Calculated properties

RuAl₂B₆ in R3̄m, No. 166, R3̄m configuration, 58% heteroatomic pairs by PET-OMAD-S (machine-learned potential) => E_rel (reference: R3̄m ordering, 67% unlike pairs) 22.19 meV atom⁻¹